Simulation summary

## amorphous Ga2O3, O atom (bonded to 3 Ga; 2.73 Å from the defect) at an O vacancy (charge 0; the missing O was bonded to 3 Ga; nearest metals Ga at 1.6 Å, Ga at 1.6 Å, Ga at 2.7 Å, Ga at 3.1 Å and Ga at 3.6 Å)
DFT (r2SCAN) results
remark: not checked against measurements; a learned potential made the glass; with the core hole its sign may differ
initial-state O 1s core-level binding energy shift relative to the O average in the defect-free film: -0.50 eV
O 1s binding energy shift in the initial-state approximation, relative to the same atom without the defect: -0.26 eV

## bare Pd(111) slab, surface Pd atom (bonded to 9 Pd, and to N of the adsorbate; 0.1 Å above the adsorbate-free surface's top heavy atom; one of 4 alike) beside the adsorbed product of the step N2H4 → NH2* + NH2* (N2H4 dissociates at its N-N bond), adsorbate coverage of 0.95 per nm²
RPBE ΔSCF on r2SCAN+rVV10 geometries results
remark: the product may have lower forms
BE(Pd 3d5/2) relative to the Fermi edge with single-line experimental calibration: 335.51 eV
ΔEB(Pd 3d5/2) relative to the substrate line: 0.43 eV

## platinum silicide (PtSi) (Pnma, no. 62), unsupported 1.79-nm-thick nanosheet with (001) faces, made, 24-atomic-layer slab, Si-terminated on both sides, unrelaxed spacing of 0.66 Å to the subsurface Pt layer
RPBE on rescaled r2SCAN geometries results
N(EF): 0.252 states/(eV atom)

## beta-silicon nitride (P63/m, no. 176), Ir interstitial defect (Ir_i), charge 0, spin 1/2, about C1 symmetry, nucleus: N with 3 Si at 1.75 Å, 2.76 Å from the atom with the most spin
hybrid DFT (HSE06) results
a_iso(¹⁴N): 7.04 MHz
¹⁴N dipolar HFCC A_dip (A∥ = A_iso + 2A_dip): 1.79 MHz
¹⁴N nuclear quadrupole coupling constant: -1.74 MHz
ηQ: 0.08
Voronoi spin population of the atom: 0.039 electrons
net s-electron spin within the atom's projector augmented-wave sphere: 0.003 electrons

## hexagonal La2O3 (P-3m1), Al on La's site next to interstitial O, charge +1, spin 1/2, about C1 symmetry, nucleus: O with 4 La at 2.36 to 2.41 Å and 1 O at 2.71 Å, 2.71 Å from the atom with the most spin
hybrid DFT (HSE06) results
¹⁷O A-tensor eigenvalue of smallest magnitude: -0.50 MHz
¹⁷O A-tensor eigenvalue of intermediate magnitude: -0.58 MHz
¹⁷O A-tensor eigenvalue of largest magnitude: -18.6 MHz
core correction A1c to the ¹⁷O Fermi-contact hyperfine coupling: 5.02 MHz

## silicon carbide (SiC) (P63mc, no. 186), interstitial C at the core of the basal 90° Shockley partial dislocation with C core atoms, 4H polytype, Burgers vector 1/3⟨1-100⟩, line along ⟨11-20⟩, glide plane (0001), core structure: glide set, with the single-period reconstruction, one defect per 12.3 Å of line
HSE06 on r2SCAN geometries results
remark: the same calculation in r2SCAN missed its lab check in Si; may include the metastable core's own relaxation
defect–dislocation binding energy for q = 0, positive for attraction: 5.65 eV
defect–dislocation binding energy for q = +2, positive for attraction: 4.86 eV
defect–dislocation binding energy for q = +1, positive for attraction: 5.00 eV
defect–dislocation binding energy for q = -1, positive for attraction: 5.98 eV

## a-GeSe2, reaction Ge-Se + H2S → Ge-SH + H-Se of one molecule with one Ge-Se bond, at one 2.39 Å bond picked as typical, with the attacked Ge bonded to 4 Se, and the leaving Se to 1 Se and 1 Ge at an angle of 102° to the bond
r2SCAN+rVV10 results
remark: barely checked against measurements; a learned potential made the glass; probably about 0.2 eV too low, to judge by coupled cluster on molecules; the highest of 3 saddles
activation energy relative to the molecule's lowest-energy state next to the bond: 0.65 eV

## wurtzite GaN (P63mc), F on N's site next to Sc on Ga's site, charge 0, atom: Sc with 3 N at 2.04 to 2.09 Å and 1 F at 2.05 Å, part of the defect
PBEsol ΔSCF on r2SCAN geometries results
remark: such values missed their lab check, which had only other elements
Sc 2p BE shift referenced to the scandium-on-gallium defect with charge 0: 0.11 eV

## reaction Ti(N(CH3)2)3* → Ti(N(CH3)2)2* + N(CH3)2* on Si/Ti-terminated C54-TiSi2(131) (axes a < b < c)
optB88-vdW//rev-vdW-DF2 results
remark: the same calculation in rev-vdW-DF2 missed its lab check
activation energy from the adsorbed reactant: 1.05 eV

## niobium diboride (NbB2) (P6/mmm, no. 191), Ge interstitial defect (Ge_i)
RPBE on r2SCAN geometries results
remark: not checked against measurements; it pushes an atom of B off its site
dissolution energy of Ge, referenced to bulk Ge: 9.19 eV

## monoclinic zirconia, Si-Ta pair (Si_Zr–Ta_Zr), charge +1, atom: Ta with 7 O at 1.95 to 2.24 Å, part of the defect
HSE06 ΔSCF on r2SCAN geometries results
remark: such values missed their lab check, which had only other elements; the frozen core may make Ta's shifts 10 to 20% too large
Ta 4f BE shift referenced to the tantalum-on-zirconium defect with charge +1: -0.39 eV

## bare Si(111), with adatoms and rest atoms (2×2), C atom (bonded to H and 2 C, and to Si of the surface; one of 2 alike) of intact adsorbed aniline, coverage 0.65 per nm²
HSE06 ΔSCF on r2SCAN+rVV10 geometries results
remark: not checked against measurements; the real surface's full reconstruction is left out
C 1s XPS binding-energy shift w.r.t. C bonded to H and 2 C in gas-phase benzenamine, averaged over 2 such atoms: -0.92 eV